formula, symmetry, case, theory, remark, result
In-Zn-O in the amorphous phase (In:Zn at. ratio 1:5), -, "Zn atom (with a share of the trapped electrons; neighbours O at 1.97, 2.04 and 2.10 Å; nearest metal Zn at 2.58 Å; 1.64 Å from the defect) at an O vacancy with one H 2.2 Å away (charge -1; as H on metal; the missing O was bonded to 4 Zn; the metals nearest to the vacant site are Zn at 1.6 Å, Zn at 1.6 Å, Zn at 1.9 Å, Zn at 2.3 Å and Zn at 3.4 Å)", HSE06 on r2SCAN geometries, "such values missed their lab check; a learned potential made the glass; it may ionize in a larger cell; metals trap two of the electrons, and in HSE06 such forms are almost never as stable as charge +1", ⁶⁷Zn quadrupole coupling C_Q (eQV_zz/h) -18.9 MHz; electric field gradient asymmetry parameter 0.43
the reaction RuO(CH2CHCHCH2)* → RuO* + CH2CHCHCH2* on Ru(10-15), -, -, r2SCAN+rVV10//rev-vdW-DF2, the same calculation in rev-vdW-DF2 missed its lab check; a bond is so stretched that an adsorbate may be little more than its pieces, E_a from the adsorbed reactant 0.32 eV
amorphous phase of GeO2, -, "one triplet O2 molecule, at one cell's bottleneck, in a ring of 8 Ge and 8 O atoms, centred 2.1 Å from the nearest atom of the undisturbed glass, closest contact O to O 2.54 Å", transition-state theory on r2SCAN+rVV10, not checked against measurements; a learned potential made the glass; the search can miss sites where the gas takes an electron or reacts; uncertain by an order of magnitude or more; a real film may be far more permeable, common logarithm of that cell's permeation coefficient in mol/(m s Pa) for a dilute gas at 25 °C -22.9; common logarithm of that cell's permeation coefficient in mol/(m s Pa) for a dilute gas at 200 °C -20.1; common logarithm of that cell's permeation coefficient in mol/(m s Pa) for a dilute gas at 400 °C -18.6
F-decorated V_O near the interface between SiO2 and the polar Al0.25Ga0.75N surfaces, -, "1.0 Å on the a-SiO2 side of interface 1, Al0.25Ga0.75N(0001) metal face", HSE06 hybrid DFT, one site in one model; includes a wider rearrangement of the stack; not checked against measurements, "E_b (>0 bound) vs. interstitial F at 4.1 Å in a-SiO2, E_F = E_VBM(Al0.25Ga0.75N) 2.68 eV; E_bind(F) referenced to F interstitial 4.1 Å deep in a-SiO2, E_F = (E_V + E_C)/2 of Al0.25Ga0.75N, positive for binding 3.58 eV"
hydroxylated alpha-Al2O3 (0001) carrying 15.3 × 10¹⁴ bridging OH/cm², -, "band of the C-H stretch of CH2 bonded to two C (the lower in wavenumber of 2 such; one mode per cell) at the reacting site after the step Ru(chd)(CO)3 → Ru(chd)(CO)2* + CO (chd = 1,3-cyclohexadiene), lateral cell size 1.4 nm²", rev-vdW-DF2, not checked against measurements; the product may have lower forms, IR intensity per cell with the field normal to the surface 2.1 km/mol
SiI3N(CH3)2 adsorbed on the Si-terminated HfSi(210) surface (b < c < a), -, -, r2SCAN+rVV10//rev-vdW-DF2, "the same calculation in rev-vdW-DF2 missed its lab check; an adsorbate has partly split; some starts fell apart, so it may be short-lived", "ΔE_ads (negative for stable adsorption) -2.47 eV; E_form relative to CH4, NH3, SiH4, HI and H2 gases -3.00 eV"
3R-MoS2, R3m, Sr-on-Mo substitution, r2SCAN+rVV10, this charge state isn't settled, "nearest-neighbour distance d_NN of Sr (neighbour: S), charge 0 2.68 angstrom; displacement of Sr from the lattice site in charge state 0 0.14 angstrom; nearest-neighbour distance d_NN of Sr (neighbour: S), charge -3 2.67 angstrom; displacement of Sr from the lattice site in charge state -3 0.01 angstrom"
"hydroxylated rutile SnO2(110), with 4.7 terminal OH and 4.7 bridging OH per nm²", -, "ordered monolayer of the silanetriol C8H20O3Si (O-H* + R-Si(OH)3 → O-Si(OH)2R* + H2O, R = octyl)", rev-vdW-DF2, "not checked against measurements; sensitive to the slab's thickness; the silanes aren't cross-linked; a small difference, which magnifies errors", differential reaction energy per molecule from 3.11 to 4.66 molecules/nm² (negative = favorable) -0.4 eV
m-ZrO2(-111) fluorinated to 18.0 F per nm², -, "ligand transfer F* + SOCl2 → Cl* + SOFCl, which hands Cl to a top Zr atom (originally bonded to 5 F and 3 O), lateral cell area of 1.33 nm²", r2SCAN+rVV10, "the starting site has a lower form; the surface is metastable, as it has a lower form", zero-point energy correction to the pre-reaction adsorption energy 0.03 eV
beta-Ga2O3, C2/m, "Li on Ga's site next to S on O's site, charge +1, spin 1/2, on the Ga site with 4 O at a mean 1.84 Å and the O site with 3 Ga at a mean 1.91 Å, about C1 symmetry, nucleus: Ga with 5 O at 1.93 to 2.07 Å and 1 S at 2.38 Å, 2.38 Å from the atom with the most spin", HSE06 hybrid DFT, this charge is never the stable one; the isotropic part lacks core polarization, ⁶⁹Ga principal hyperfine coupling constant (smallest in magnitude) -51.1 MHz; ⁶⁹Ga A-tensor eigenvalue of intermediate magnitude -52.0 MHz; gallium-69 hyperfine parameter along the principal axis of strongest coupling -55.3 MHz
the reaction IrO(EtCp)* → IrO* + (EtCp)* on Ir(100), -, -, harmonic transition-state theory on r2SCAN+rVV10//rev-vdW-DF2, the same calculation in rev-vdW-DF2 missed its lab check on barriers, log10 of the reverse reaction rate per site in s⁻¹ at unit coverages and 300 °C -3.3
Ga-Zn-O in the amorphous phase (Ga:Zn at. ratio 1:5), -, "O atom (bonded to 4 Zn at 1.96 to 2.02 Å), melt-quench model no. 7, without defects", LAK on r2SCAN geometries, such values missed their lab check; a learned potential made the glass, ¹⁷O QCC (C_Q) -2.37 MHz